cleavage of the SiH2-Si backbond by HF2⁻ in water on an edge of the H-capped Si10 cage model of Si(100), with 3 extra explicit water molecules and 1 M etchant, via an associative route by PBE0-D3(BJ)/SMD//B3LYP-D4 (remark: this method missed its lab check) → Gibbs free energy of association of the separated reactants into the reactant complex at 25 °C 26.9 kJ/mol, ΔG‡(TS1) relative to separated reactants (Si–F formation + 2 H transfers, 25 °C) 70.9 kJ/mol, free energy of intermediate 1 (adduct) at 25 °C with respect to the separated reactants 55.9 kJ/mol, ΔG of the second intermediate vs. separated reactants (bond broken, new group bound to the center, 25 °C) 86.2 kJ/mol, Gibbs free energy change at 25 °C from the isolated reactants to the third transition state (transfer of hydrogen) 86.1 kJ/mol, Gibbs free energy of the product complex relative to the separated reactants at 25 °C -19.7 kJ/mol
gas-phase reaction AsH2(tBu) + HF → AsH(tBu)F + H2 by transition-state theory on r2SCAN-D4//PBE0-D3(BJ) (remark: not checked against measurements; the barrier from the reactants' complex may be much higher) → common logarithm of the pseudo-unimolecular rate constant in s⁻¹ at 200 °C with the co-reactant at 100 Pa -17.2, common logarithm of the pseudo-unimolecular rate constant in s⁻¹ at 300 °C with the co-reactant at 100 Pa -13.7, common logarithm of the pseudo-unimolecular rate constant in s⁻¹ at 400 °C with the co-reactant at 100 Pa -11.2
Si(100)-(2×1), with one H on each dimer atom, reaction hexyne → C6H10* (in which the surface's Si-Si bond parts; hexyne = 3-hexyne), 1.18 nm² cell, gas at 10 Pa by transition-state theory on r2SCAN+rVV10 (remark: this method missed its lab check on sticking probabilities; with estimated vibrations) → log10 of the pre-exponential factor for the reaction from the adsorbed state in s⁻¹ at 250 °C 11.3, log10[k(250 °C)/s⁻¹] for the adsorbed precursor state reacting -5.7
TiN(100) (clean surface), reaction SiPh(OMe)3 → SiPh(OMe)2* + OMe* (SiPh(OMe)3 = trimethoxy(phenyl)silane), 1.16 nm² slab cell, gas phase at 10 Pa by transition-state theory on optB88-vdW//r2SCAN+rVV10 (remark: r2SCAN+rVV10 missed its lab check on sticking probabilities; crowded by its periodic images; the product can fall back, so it assumes a further step that takes 1 s) → log10 of the net rate per site in s⁻¹ at 150 °C, ignoring competing reactions -2.8, log10 of the net rate per site in s⁻¹ at 250 °C, ignoring competing reactions -1.9, log10 of the net rate per site in s⁻¹ at 350 °C, ignoring competing reactions -2.1, log10 of the net rate per site in s⁻¹ at 450 °C, ignoring competing reactions -4.0